DFT results

| compound | system | functional | remark | result |
|---|---|---|---|---|
| adsorbate-free Si(001)-(2×1) with one Ge atom immediately below the reaction site | reaction SiH2Cl2(g) → SiHCl2* + H* (dissociative adsorption) at the two atoms of one dimer (bare Si and bare Si), in-plane supercell area 2.36 nm² | r2SCAN+rVV10 | this method missed its lab check on barriers | activation barrier (from the adsorbed state) 0.20 eV; transition-state energy (relative to the separated reactants) -0.26 eV; reverse barrier 2.14 eV; overall barrier (largest rise from any state to a later one) 0.20 eV |
| Ti-site Al in amorphous TiSi | mean of the per-site values | RPBE on r2SCAN geometries | not checked against measurements; a learned potential made the glass; some hops differ from the host atom's; sites were chosen for an easy hop of the host's atom | binding energy to a neighbouring Ti vacancy (positive if they attract) -0.08 eV |
| Ru 6-mer on monolayer hexagonal BN | unreacted on the surface | rev-vdW-DF2 | the same calculation in r2SCAN+rVV10 missed its lab check | energy of the heaped or upright form less the flat-lying form -3.24 eV |
| the gas-phase reaction W(OEt)6 + H2O → W(OH)(OEt)5 + EtOH | - | transition-state theory on ωB97M-V//PBE0-D3(BJ) | not checked against measurements; the barrier from the reactants' complex may be much higher | log10 of the rate per molecule in s⁻¹ under 100 Pa of the co-reactant (200 °C) -6.4; log10 of the rate per molecule in s⁻¹ under 100 Pa of the co-reactant (300 °C) -5.1; log10 of the rate per molecule in s⁻¹ under 100 Pa of the co-reactant (400 °C) -4.1 |